Ag2CdGeSe3Te (Cm), +1.6% biaxial strain in the (010) plane, other dimensions held by HSE06 hybrid DFT → calculated lowest direct band-gap energy E_dir 0.630 eV, strain energy per atom 4.613 meV atom⁻¹, average in-plane stress (tensile positive) 1.591 GPa